Computed values

Ba4Zn3AgGe4 (I-42m) by HSE06 (remark: without LO-TO splitting) => highest-frequency Γ mode without LO–TO splitting 166 cm-1
intermetallic Na2Rh (#225), P = 3 GPa by PBEsol+DMFT => largest long-lived d-shell local moment in the paramagnetic state 0.560 μ_B, maximum short-time (τ = 0) d-shell moment 0.963 μ_B, quasiparticle mass enhancement factor m*/m_b 2.464
ZrMo2N3 (P-6m2) by GAM => volume 11 A^3/atom
Cu2HgGeTeS2Se (#8) by r2SCAN => maximum zone-centre phonon frequency ω_max of the modelled cell 325.2 cm-1, E_mix (ref. Cu2HgGeS3Se and Cu2HgGeTe3Se, both Cm) 25.10 meV/atom
TiCuAl2 (P4/mmm) by r2SCAN => volume 14 A^3/atom
Sn2TiS3Se3 (#156) by r2SCAN+D3(BJ) => volume 23 A^3/atom
Y6P3TeS2 (#12) by WC => density of states within about 0.4 eV of the Fermi energy 0.342 states/eV per atom
TaNb2Mo3Al2 (C2) by HSE06 => calculated energy band gap 0.0 eV
B20 PtAl (#198) by r2SCAN-L => volume 15 A^3/atom
Cs2PdTe2 (cesium palladium telluride) (#71) by PET-OMAD-S (machine-learned potential) (remark: without LO-TO splitting) => highest-frequency Γ mode without LO–TO splitting 198 cm-1
InAlPAs (Pmm2) by PET-OMAD-S (machine-learned potential) => volume 24 A^3/atom
YAl3N4 (yttrium aluminum nitride) (#121) by PBEsol (remark: without LO-TO splitting) => highest-frequency Γ mode without LO–TO splitting 677 cm-1
MgHg3Se4 (magnesium mercury selenide) (#215) by HSE03 (remark: doubtful: it includes the strain energy of another functional's geometry) => E_mix (ref. MgSe and HgSe, both F-43m) 9.872 meV/atom
Mg3Zn2Se5 (magnesium zinc selenide) (#119) by LDA => electron effective mass 0.14 m₀
YLuO2H2 (P-4m2) by MS1 => volume 12 A^3/atom
intermetallic BaLa (#187) by PET-OMat-S (machine-learned potential) => lowest optical-branch frequency at the BZ center (negative for an imaginary mode) 40.19 cm-1
intermetallic TaNbCuNi (#99) by r2SCAN => density of states within about 0.2 eV of the Fermi energy 0.557 states/eV per atom, average v_F 3.280 10⁵ m/s, free-carrier plasma energy averaged over all directions 3.781 eV, Drude ħω_p (ab-plane component) 4.206 eV, ħω_p,c 2.741 eV, orientation-averaged ρλ product 15.09 10⁻¹⁶ Ω m²
CsBaSrO6I (#146) by PBEsol (remark: doubtful) => mean nearest-neighbour distance 2.129 Å, cell length a 6.104 Å
intermetallic Hf3Rh6ZnGa2 (#71) by vdW-DF-C09 (remark: doubtful: it includes the strain energy of another functional's geometry) => E_mix (ref. HfRh2Zn and HfRh2Ga, both Fm-3m) -2.467 meV/atom
Zn4As2IBr (I-4), +1.6% biaxial strain in the (100) plane, other dimensions held by PBEsol => strain energy E_s 3.617 meV/atom, average in-plane normal stress (+ tensile, − compressive) 1.371 GPa
magnesium carbodiimide (MgCN2) (#166) by PBEsol => volume 11 A^3/atom
CaPb4Se2S3 (C2/m) by r2SCAN => formation enthalpy -1.0 eV/atom
zinc metasilicate ilmenite by evGW@r2SCAN => calculated energy band gap 7.4 eV
intermetallic LaPdCuGa (#160) by vdW-DF-cx => formation enthalpy -0.6 eV/atom